Calculated properties

[a thermal average over PBEsol's bands (fitted to HSE06's)] Zn3MgSe4 [I-42m]: electron conductivity effective mass (HSE06) = 0.163 mₑ